Crystal, Case, Theory, Remark, Result
"bare tetragonal SrTiO3(001), TiO2-ended", "ordered monolayer of the sulfonic acid C12H26O3S (R-SO3H → RSO3* + H*, R = dodecyl, H* on a surface anion), 3.3 molecules per nm², 1 per cell", rev-vdW-DF2, not checked against measurements, grafting energy per molecule from the vapour onto the ungrafted surface (favourable when negative) -3.64 eV; SAM formation energy per area vs the unfunctionalized surface and gas-phase precursor (favorable when negative) -12.0 eV/nm²
pristine (111) facet of Ir, "ordered monolayer of the carboxylic acid C3H6O2 (R-COOH → RCOO* + ½ H2, R = ethyl), packing density 3.93 molecules/nm², 1 per supercell", r2SCAN+rVV10 on rev-vdW-DF2 geometries, not checked against measurements; a thicker slab probably binds a little more strongly, grafting energy per molecule from the vapour onto the ungrafted surface (favourable when negative) -1.07 eV
bare AlN(10-10) surface, "ordered monolayer of the carboxylic acid C12H25NO2 (R-COOH → RCOO* + H*, R = 11-aminoundecyl, H* on a surface anion), packing density 3.24 molecules/nm², 1 per supercell", r2SCAN+rVV10 on rev-vdW-DF2 geometries, not checked against measurements, grafting energy per molecule from the vapour onto the ungrafted surface (favourable when negative) -5.72 eV
"bare WC(0001), ending in W", "ordered monolayer of the phosphonic acid C10H6F17O3P (R-PO(OH)2 → RPO3H* + ½ H2, R = 1H,1H,2H,2H-perfluorodecyl), packing density 3.42 molecules/nm², 1 per supercell", BEEF-vdW on rev-vdW-DF2 geometries, not checked against measurements, grafting energy per molecule from the vapour onto the ungrafted surface (favourable when negative) -3.05 eV; work function of the unfunctionalized surface 5.09 eV
bare Re(0001), "ordered monolayer of the phosphonic acid C4H11O3P (R-PO(OH)2 → RPO3H* + ½ H2, R = butyl), 4.36 molecules per nm², 2 per cell", rev-vdW-DF2, not checked against measurements, grafting energy per molecule from the vapour onto the ungrafted surface (favourable when negative) -2.53 eV; SAM formation energy per area vs the unfunctionalized surface and gas-phase precursor (favorable when negative) -11.0 eV/nm²; work function of the unfunctionalized surface 5.28 eV
pristine (111) facet of Pt, "ordered monolayer of the carboxylic acid C13H26O2 (R-COOH → RCOO* + ½ H2, R = dodecyl), packing density 5 molecules/nm², 1 per supercell", BEEF-vdW on rev-vdW-DF2 geometries, not checked against measurements, grafting energy per molecule from the vapour onto the ungrafted surface (favourable when negative) -0.52 eV; work function of the unfunctionalized surface 5.92 eV
Si(110) with every atop Si site capped by one H atom, "ordered monolayer of the alkyne C20H38 (Si-H* + R-C≡CH → Si-CH=CHR*, R = octadecyl), packing density 3.19 molecules/nm², 2 per supercell", BEEF-vdW on rev-vdW-DF2 geometries, not checked against measurements, grafting energy per molecule from the vapour onto the ungrafted surface (favourable when negative) -3.05 eV
bare Au(111), "ordered monolayer of the carboxylic acid C3H6O2 (R-COOH → RCOO* + ½ H2, R = ethyl), 4.58 molecules per nm², 1 per cell", optB88-vdW on rev-vdW-DF2 geometries, not checked against measurements; without the herringbone reconstruction, grafting energy per molecule from the vapour onto the ungrafted surface (favourable when negative) -0.08 eV
bare ZnO(10-10) in the wurtzite structure, "ordered monolayer of the carboxylic acid C7H5F9O2 (R-COOH → RCOO* + H*, R = 1H,1H,2H,2H-perfluorohexyl, H* on a surface anion), packing density 2.39 molecules/nm², 2 per supercell", rev-vdW-DF2, not checked against measurements, grafting energy per molecule from the vapour onto the ungrafted surface (favourable when negative) -2.77 eV; SAM formation energy per area vs the unfunctionalized surface and gas-phase precursor (favorable when negative) -6.6 eV/nm²
bare RuAl(110), "ordered monolayer of the carboxylic acid C9H18O2 (R-COOH → RCOO* + ½ H2, R = octyl), 3.99 molecules per nm², 1 per cell", r2SCAN+rVV10 on rev-vdW-DF2 geometries, not checked against measurements; r2SCAN+rVV10's magnetism here may be an artefact, grafting energy per molecule from the vapour onto the ungrafted surface (favourable when negative) -1.97 eV; work function of the unfunctionalized surface 4.80 eV
pristine (110) facet of Mo, "ordered monolayer of the thiol C11H25NS (R-SH → RS* + ½ H2, R = 11-aminoundecyl), packing density 4.09 molecules/nm², 2 per supercell", optB88-vdW on rev-vdW-DF2 geometries, not checked against measurements, grafting energy per molecule from the vapour onto the ungrafted surface (favourable when negative) -3.76 eV
pristine (111) facet of Al, "ordered monolayer of the thiol C18H38S (R-SH → RS* + ½ H2, R = octadecyl), packing density 4.84 molecules/nm², 1 per supercell", r2SCAN+rVV10 on rev-vdW-DF2 geometries, not checked against measurements; a thicker slab binds a little more weakly, grafting energy per molecule from the vapour onto the ungrafted surface (favourable when negative) -2.53 eV